With r2SCAN meta-GGA, we obtain for Zn segregant at the coincidence interface between Rh(111) and β-Si$_{3}$N$_{4}$(0001) (one solute per 1.56 nm² of interface, lattice-matched at 25:3 surface cells with a 30° twist, mismatch strain of 2% and 2% taken up by Si$_{3}$N$_{4}$) (remark: this method missed its lab check; an idealized interface, with no sites tried inside the Si3N4; the host has moments that may be an artifact) a change in Griffith work of interfacial separation per solute atom (Rice-Wang, negative if embrittling), solute on the rhodium fracture surface of 0.03 eV and a work of separation with solute minus that without, per area (solute on the Rh side of the fracture) of 0.00 J m⁻². Calculations on B at the [1-210](10-12) STGB in hcp Ru (tilt axis [1-210], boundary plane (10-12)) (1 solute atom per 0.69 nm²) with DFT (PBEsol) (remark: only its sign in r2SCAN was checked against measurements) yield a Rice-Wang change in work of separation per solute atom, solute at its most stable site on either fracture surface (negative if embrittling) of -1.07 eV.